perovskite SrTiO3 with 4 Ba for Sr and 4 Zr for Ti in 8 formula units (one quasi-random cell, stress-free) was studied in LDA (remark: not checked against measurements), where its relative energy ΔE referenced to 0.5 perovskite SrTiO₃ and 0.5 perovskite BaZrO₃ equals 161.6 meV per formula unit.